First-principles data

Calculations on a random distribution of Ir on the Cu sublattice of copper [Fm-3m, No. 225] (defect-to-lattice-site ratio 2.9:100, frozen ions, orientationally averaged) with PBEsol + Kubo-Greenwood yield a residual resistivity of 14.0 μΩ cm and a residual resistivity per defect concentration of 4.9 μΩ cm per % of sites.
With PBEsol + Kubo-Greenwood, we obtain for site-exchange disorder in zirconium disilicide [Cmcm, No. 63] (degree of long-range order η = 0.49, 1 for perfect order, 0 for a random alloy, no lattice vibrations, isotropic average) (remark: not checked against measurements; the lattice partly rebuilt itself on relaxing; a cell changed shape, which a film might not allow; not fully relaxed) a residual resistivity of 170 μΩ cm.